First-principles data

compound; space group; theory; result; measured
cubic Mg4Rh3Pt9; Pm-3m; r2SCAN meta-GGA; "crystal density 15.01 g/cm³; decomposition energy ΔEd (compound minus competing phases) 28 meV per atom; cohesive energy Ec 5.18 eV/atom; density of states at the Fermi level 0.69 per eV per atom"; -
Ti3MoGe4Sb4; C2/m; r2SCAN meta-GGA; "crystal density 7.59 g/cm³; decomposition energy ΔEd (compound minus competing phases) 1 meV per atom; cohesive energy Ec 4.15 eV/atom; density of states at the Fermi level 0.31 per eV per atom"; -
monoclinic RbYSiS4; P21; r2SCAN meta-GGA; "crystal density 3.03 g/cm³; decomposition energy ΔEd (compound minus competing phases) -41 meV per atom; cohesive energy Ec 4.71 eV/atom"; RbYSiS4 (orthorhombic): density = 3.111 g/cm³ (single crystal, calculated from X-ray cell)
hexagonal Ta3AsS6; P6322; r2SCAN meta-GGA; "crystal density 7.11 g/cm³; decomposition energy ΔEd (compound minus competing phases) 98 meV per atom; cohesive energy Ec 5.39 eV/atom; density of states at the Fermi level 0.07 per eV per atom"; -
orthorhombic KZn3InSe5; P212121; r2SCAN meta-GGA; "crystal density 4.90 g/cm³; decomposition energy ΔEd (compound minus competing phases) 80 meV per atom; cohesive energy Ec 2.91 eV/atom"; -
trigonal KCr27S42; P-3; r2SCAN meta-GGA; "crystal density 3.36 g/cm³; decomposition energy ΔEd (compound minus competing phases) 54 meV per atom; cohesive energy Ec 4.13 eV/atom; density of states at the Fermi level 0.31 per eV per atom"; -
BaHfP2; R-3m; r2SCAN meta-GGA; "crystal density 6.38 g/cm³; decomposition energy ΔEd (compound minus competing phases) 17 meV per atom; cohesive energy Ec 5.11 eV/atom; density of states at the Fermi level 0.12 per eV per atom"; -
Ag13Zn2; P-1; r2SCAN meta-GGA; "crystal density 9.86 g/cm³; decomposition energy ΔEd (compound minus competing phases) 48 meV per atom; cohesive energy Ec 2.65 eV/atom; density of states at the Fermi level 0.28 per eV per atom"; -
triclinic GdAl22O34; P-1; r2SCAN meta-GGA; "crystal density 3.53 g/cm³; decomposition energy ΔEd (compound minus competing phases) 62 meV per atom; cohesive energy Ec 6.40 eV/atom"; -
monoclinic CaLu2ZrSeS5; Cm; r2SCAN+rVV10; "crystal density 4.82 g/cm³; decomposition energy ΔEd (compound minus competing phases) 16 meV per atom; cohesive energy Ec 5.71 eV/atom"; -
α-SrSiO3; C2/c; r2SCAN+rVV10; "crystal density 3.69 g/cm³; decomposition energy ΔEd (compound minus competing phases) -45 meV per atom; cohesive energy Ec 6.37 eV/atom"; density = 3.65 g/cm³ (monoclinic)
pyrochlore Bi2Pt2O7; -; r2SCAN meta-GGA; "crystal density 10.79 g/cm³; decomposition energy ΔEd (compound minus competing phases) 11 meV per atom; cohesive energy Ec 4.23 eV/atom"; -
monoclinic Sr3Hf2Ta2N8; C2/m; r2SCAN meta-GGA; "crystal density 8.46 g/cm³; decomposition energy ΔEd (compound minus competing phases) 71 meV per atom; cohesive energy Ec 6.27 eV/atom"; -
trigonal Zr9Pb2C8; P-3m1; r2SCAN meta-GGA; "crystal density 7.65 g/cm³; decomposition energy ΔEd (compound minus competing phases) 33 meV per atom; cohesive energy Ec 7.08 eV/atom; density of states at the Fermi level 0.31 per eV per atom"; -
Co2NbAl; P63/mmc; r2SCAN meta-GGA; "crystal density 7.24 g/cm³; decomposition energy ΔEd (compound minus competing phases) 164 meV per atom; cohesive energy Ec 5.15 eV/atom; density of states at the Fermi level 0.11 per eV per atom"; -
trigonal FeCo2Si6; P-3m1; r2SCAN meta-GGA; "crystal density 5.01 g/cm³; decomposition energy ΔEd (compound minus competing phases) 70 meV per atom; cohesive energy Ec 4.97 eV/atom; density of states at the Fermi level 0.47 per eV per atom"; -